First-principles data

RPBE + transition-state theory with r2SCAN vibrations gives an adsorbed Si atom on C40 NbSi2(10-11) with Si termination (terminating atoms displaced, lowest energy found at the periodicity of the truncated bulk) (remark: the same calculation in r2SCAN missed its lab check on pure metals' adatoms; a lower path may exist; this form of the face wouldn't be stable in equilibrium) a log10 of the defect's own diffusion coefficient in cm²/s at 300 °C (across [010]) of -6.6.

RPBE//r2SCAN+rVV10 gives the reaction Al(acac)* + F* + Hacac(g) → Al(acac)2* + HF(g) at a top Al atom (originally bonded to 4 F and 2 O) on AlOF in the amorphous phase (rebuilt surface, 1.39 nm² simulation cell) (remark: not checked against measurements; a state may be metastable; one site of one small amorphous model) a reaction energy of the ligand's uptake of 1.75 eV.

r2SCAN+rVV10 gives an inhibitor layer of (dimethylamino)trimethylsilane (bound by SiMe3(NMe2) → SiC5H14N* + ½ H2) on bare Cu(100) (1.01 nm² cell) (remark: this method missed its lab check on layers' densities and losses; the full layer is unfavourable at 200 °C and 100 Pa) a saturation coverage (until sites run out or further molecules gain over 0.5 eV less than the first) of 2.0 molecules per nm².

transition-state theory on rev-vdW-DF2//r2SCAN+rVV10 gives the reaction OH* + pyrrole → NC4H4* + H2O on a-SiO2 with an OH site density of 4.1 sites/nm² (cell footprint 1.45 nm², gas pressure set to 10 Pa) (remark: this method missed its lab check on sticking probabilities; an approximate top, which may be no true saddle; one patch of a glass that a learned potential made; the adsorbed and transition states count from slightly different forms of the surface; the slab has a lower form) a Arrhenius activation energy of the reaction from the adsorbed state (250 °C) of 1.56 eV and a log10 of the rate constant of the reaction from the adsorbed state in s⁻¹ (250 °C) of -3.4.

DFT (PBEsol) predicts that interfacial Sn in the Cu(111)/N-TaN(0001) coincidence interface (N-terminated TaN, WC structure type) (one solute per 0.66 nm² of interface, lattice-matched at 4:3 surface cells with a 30° twist, mismatch strain of -0.6% and -0.6% taken up by TaN) (remark: the same calculation in r2SCAN missed its lab check; an idealized interface, with no sites tried inside the TaN; the fracture surfaces are metastable) has a Rice-Wang change in the work of separation per solute atom (negative if embrittling) (solute on the Cu fracture surface) of -1.47 eV.

ωB97X-D3(BJ) predicts that the gas-phase abstraction Ru(C2H5)Cp(CO)2 + OH → Ru(C2H4)Cp(CO)2 + H2O has a C-H distance (reacting bond in the first reactant) of 1.10 Å, a C-H Mayer bond order (reacting bond in the first reactant) of 0.97, a Hirshfeld charge on the Ru in the first reactant of 0.33 e and a Hirshfeld charge on the C at the reaction site in the first reactant of -0.14 e.

rev-vdW-DF2 gives an adsorbed Cu monomer on fully H-capped Si(110) (one H per topmost Si) (adsorbed without reacting with the surface) (remark: the same calculation in r2SCAN+rVV10 missed its lab check) a binding energy against the free atom (positive if bound) of 1.34 eV.

ωB97M-V//r2SCAN+rVV10 gives the reaction HfCp2Cl2 → Hf(C5H5)2Cl* + Cl* (HfCp2Cl2 = dichlorobis(cyclopentadienyl)hafnium) on a-TiO2 with an OH site density of 4.1 sites/nm² (1.46 nm² surface unit cell) (remark: not checked against measurements; one patch of a glass that a learned potential made) a reaction energy (from the separated reactants to the adsorbed products, with the surface annealed) of -1.50 eV.

ωB97M-V/SMD//B3LYP-D4 predicts that the splitting of the Si–Si bond of the SiGeSn model cluster Si(SiH3)(SnH3)(OH)-SiH3 in water with HF2⁻ as the etching species (3 additional explicit H₂O, etchant at 1 mol L⁻¹, associative reaction path) (remark: this method missed its lab check; B3LYP-D4 and ωB97M-V disagree, so the saddle may be misplaced) has a Gibbs energy barrier at 25 °C (largest rise from the reactants or any minimum reached first) of 84.8 kJ/mol, a log10 of the Eyring rate per bond in s⁻¹ (25 °C, 1 mol/L of etchant) of -2.1 and a log10 of the second-order Eyring rate constant per bond in L mol⁻¹ s⁻¹ (25 °C, dilute limit) of -2.1.

harmonic transition-state theory on RPBE//rev-vdW-DF2 predicts that Mo(CO)2* dissociation into Mo(CO)* and CO* on N-precovered Mo(321) (10.8 N/nm²) (1.11 nm² surface supercell) (remark: the surface itself rearranges; the layer rearranges into a higher form than its reference, and a lower one may exist; the layer has a lower arrangement that the search missed; the search may have missed a lower arrangement of the layer; only an estimate, as no saddle converged) has a log10 of the forward rate constant in s⁻¹ (200 °C) of 1.6, a log10 of the forward rate constant in s⁻¹ (300 °C) of 3.5 and a log10 of the forward rate constant in s⁻¹ (400 °C) of 4.8.

transition-state theory on ωB97M-V//r2SCAN+rVV10 gives (1,3-cyclohexadiene)(p-cymene)ruthenium adsorbed on a-HfO2 with an OH site density of 6.7 sites/nm² (1.19 nm² surface unit cell) (remark: not checked against measurements; one patch of a glass that a learned potential made) a Arrhenius activation energy of molecular desorption (250 °C) of 1.51 eV, a log10 of the rate constant of molecular desorption in s⁻¹ (150 °C) of 0.6, a log10 of the rate constant of molecular desorption in s⁻¹ (250 °C) of 4.0, a log10 of the rate constant of molecular desorption in s⁻¹ (350 °C) of 6.4 and a log10 of the rate constant of molecular desorption in s⁻¹ (450 °C) of 8.0.

scalar-relativistic r2SCAN predicts that a free pair of neutral ruthenium and rhodium atoms (lowest state found, referenced to the free atoms) (remark: not checked against measurements) has an interaction energy (0.7 Å apart) of 945.4 eV, an interaction energy (0.8 Å apart) of 544.0 eV, an interaction energy (0.9 Å apart) of 316.8 eV, an interaction energy (1 Å apart) of 188.1 eV, an interaction energy (1.1 Å apart) of 112.3 eV and an interaction energy (1.2 Å apart) of 66.67 eV.